Calculated properties

According to r²SCAN+rVV10, SiNH (space group Pca21) has a calculated density of 2.16 g/cm3 and a cohesive energy of 4.75 eV/atom.
According to r²SCAN+rVV10, Ga2 In1 Te3 (space group C2/m, monoclinic) has a calculated density of 5.44 g/cm3, an energy relative to competing phases of 2 meV/atom and a cohesive energy of 3.12 eV/atom.
According to r2SCAN meta-GGA, Ga3 Ni3 Sn1 (space group P3̄m1, trigonal) has a calculated density of 8.03 g/cm3, a cohesive energy of 3.97 eV/atom and an electronic density of states at the Fermi level N(EF) of 0.414 per eV per atom.
At the r²SCAN+U+rVV10 level, Cu15 O16 (space group P1̄, triclinic) shows a calculated density of 6.19 g/cm3, an energy relative to competing phases of 40 meV/atom and an electronic density of states at the Fermi level N(EF) of 0.08 per eV per atom.
According to r2SCAN meta-GGA, Pt1 Ru3 (space group P3̄m1, trigonal) has a calculated density of 14.83 g/cm3, an energy relative to competing phases of 41 meV/atom, a cohesive energy of 6.12 eV/atom and an electronic density of states at the Fermi level N(EF) of 1.01 per eV per atom.
At the r2SCAN meta-GGA level, F24 In3 Li2 Na1 Rh4 (space group R3̄, rhombohedral) shows a calculated density of 4.83 g/cm3, an energy relative to competing phases of 12 meV/atom and a cohesive energy of 3.99 eV/atom.
According to r²SCANh, Pt15 S16 Tc1 (space group C2/m, monoclinic) has a calculated density of 10.69 g/cm3 and an energy relative to competing phases of 99 meV/atom.
According to r²SCAN+rVV10, As1 Ba4 Br1 Te2 (space group I4/mmm, tetragonal) has a calculated density of 4.88 g/cm3, an energy relative to competing phases of 24 meV/atom and a cohesive energy of 4.29 eV/atom.
At the r2SCAN meta-GGA level, Au8 Cu1 In7 Se16 (space group P2, monoclinic) shows a calculated density of 6.81 g/cm3, an energy relative to competing phases of 52 meV/atom and a cohesive energy of 3.16 eV/atom.
At the r²SCAN+rVV10 level, Cd7 Cu16 Gd1 In1 S8 Sn7 Te24 (space group Cm, monoclinic) shows a calculated density of 5.89 g/cm3, an energy relative to competing phases of 64 meV/atom and a cohesive energy of 3.32 eV/atom.
According to DFT (PBEsol), C4 Hf2 O3 Zr4 (space group P2₁/m, monoclinic) has a calculated density of 8.59 g/cm3, an energy relative to competing phases of 86 meV/atom and an electronic density of states at the Fermi level N(EF) of 0.19 per eV per atom.
According to r²SCAN+rVV10, K3 Ta1 Te4 (space group Pnma, orthorhombic) has a calculated density of 4.35 g/cm3, an energy relative to competing phases of -64 meV/atom and a cohesive energy of 3.58 eV/atom.
According to r2SCAN meta-GGA, YPt2B2C (space group I4/mmm) has a calculated density of 11.04 g/cm3, an energy relative to competing phases of 63 meV/atom, a cohesive energy of 6.59 eV/atom and an electronic density of states at the Fermi level N(EF) of 0.37 per eV per atom.
At the r²SCAN+rVV10 level, Cu1 Si1 Te1 (space group P3̄m1, trigonal) shows a calculated density of 5.27 g/cm3, an energy relative to competing phases of 209 meV/atom, a cohesive energy of 3.70 eV/atom and an electronic density of states at the Fermi level N(EF) of 0.29 per eV per atom.
At the r2SCAN meta-GGA level, Al1 Ir1 Pt5 Zn1 (space group P4/mmm, tetragonal) shows a calculated density of 17.88 g/cm3, a cohesive energy of 5.56 eV/atom and an electronic density of states at the Fermi level N(EF) of 0.54 per eV per atom.
According to r²SCAN+U, B1 O28 Ti7 V8 (space group P1, triclinic) has a calculated density of 3.94 g/cm3 and an energy relative to competing phases of 100 meV/atom.
According to r2SCAN meta-GGA, Ag2 Ga1 Te3 (space group Imm2, orthorhombic) has a calculated density of 6.03 g/cm3, an energy relative to competing phases of 42 meV/atom, a cohesive energy of 2.77 eV/atom and an electronic density of states at the Fermi level N(EF) of 0.55 per eV per atom.
At the r2SCAN meta-GGA level, Ti12SiO4N12 (space group I-43m) shows a calculated density of 4.78 g/cm3, an energy relative to competing phases of 59 meV/atom, a cohesive energy of 6.57 eV/atom and an electronic density of states at the Fermi level N(EF) of 0.23 per eV per atom.
At the r2SCAN meta-GGA level, La1 Rh2 Si2 (space group I4/mmm, tetragonal) shows a calculated density of 7.55 g/cm3, an energy relative to competing phases of -61 meV/atom, a cohesive energy of 5.96 eV/atom and an electronic density of states at the Fermi level N(EF) of 0.50 per eV per atom.
According to r²SCAN+rVV10, ZnTe2 (space group P-421m) has a calculated density of 5.65 g/cm3, an energy relative to competing phases of 68 meV/atom and a cohesive energy of 2.50 eV/atom.
According to r2SCAN meta-GGA, C7 Si2 Zr8 (space group R3̄m, rhombohedral) has a calculated density of 6.02 g/cm3, a cohesive energy of 7.20 eV/atom and an electronic density of states at the Fermi level N(EF) of 0.375 per eV per atom.
At the optB86b-vdW level, Br7 Sb3 Se1 (space group P3m1, trigonal) shows a calculated density of 4.68 g/cm3 and an energy relative to competing phases of 10 meV/atom.
According to r2SCAN meta-GGA, LiHf3N4 (space group Pm-3m) has a calculated density of 11.26 g/cm3, a cohesive energy of 6.76 eV/atom and an electronic density of states at the Fermi level N(EF) of 0.114 per eV per atom.
At the r2SCAN meta-GGA level, Ag6MgF12 (space group R-3) shows a calculated density of 5.58 g/cm3, an energy relative to competing phases of 25 meV/atom, a cohesive energy of 3.22 eV/atom and an electronic density of states at the Fermi level N(EF) of 0.34 per eV per atom.
According to r²SCAN+rVV10, Cs1 Pd2 Te3 (space group R3̄m, rhombohedral) has a calculated density of 6.26 g/cm3, an energy relative to competing phases of 12 meV/atom and a cohesive energy of 3.50 eV/atom.
Measurements on Te1 Tl2 (C2/c) find a cohesive energy of 2.22 eV per atom (heats of formation). At the r²SCAN+rVV10 level, Te1 Tl2 (space group P3̄m1, trigonal) shows a calculated density of 8.60 g/cm3, an energy relative to competing phases of 27 meV/atom and a cohesive energy of 2.72 eV/atom.
At the r2SCAN meta-GGA level, KAl7Si2F30 (space group R-3m) shows a calculated density of 2.38 g/cm3, an energy relative to competing phases of 31 meV/atom and a cohesive energy of 5.24 eV/atom.
In the lab, Bi2 S3 (bismuthinite, Pnma) shows a density of 6.78 g/cm³. At the r²SCAN+D4 level, Bi2 S3 (space group R3̄m, rhombohedral) shows a calculated density of 6.47 g/cm3.
At the r2SCAN meta-GGA level, As2 Mg1 O5 (space group P1̄, triclinic) shows a calculated density of 3.31 g/cm3, an energy relative to competing phases of 24 meV/atom and a cohesive energy of 4.49 eV/atom.
At the r²SCAN+rVV10 level, Mg1 N3 P1 Zn1 (space group Cc, monoclinic) shows a calculated density of 4.26 g/cm3, an energy relative to competing phases of 1 meV/atom and a cohesive energy of 4.46 eV/atom.
According to r2SCAN meta-GGA, B1 Cu15 Sb4 Se20 (space group I4̄, tetragonal) has a calculated density of 5.80 g/cm3, an energy relative to competing phases of 5 meV/atom, a cohesive energy of 3.36 eV/atom and an electronic density of states at the Fermi level N(EF) of 0.31 per eV per atom.
According to r2SCAN meta-GGA, Al1 Cu4 Zn1 (space group P4/nmm, tetragonal) has a calculated density of 7.88 g/cm3, an energy relative to competing phases of 5 meV/atom, a cohesive energy of 3.60 eV/atom and an electronic density of states at the Fermi level N(EF) of 0.24 per eV per atom.